## Ba₂GeS₄ (Pnma, orthorhombic), iron-for-germanium substitution
r2SCAN+rVV10 with HSE06 band edges results
remark: The perfect crystal gains by a distortion that a defect or a carrier set off in another calculation, so it is probably unstable at 0 K, and these numbers are for the undistorted form
(+2/+1) double donor level above the valence band: 0.24 eV
(+2/+1) double donor level below the conduction band: 3.12 eV
(+1/0) donor level above the valence band: 0.70 eV
donor ionization energy (+1/0): 2.67 eV
acceptor ionization energy (0/−1): 1.19 eV
(0/−1) acceptor level below the conduction band: 2.17 eV

## HfSiO4 (I41/amd), La on Hf's site next to Y on Hf's site
PBE0 results
acceptor ionization energy (0/−1): 0.88 eV
(−1/−2) double acceptor level above the valence band: 1.23 eV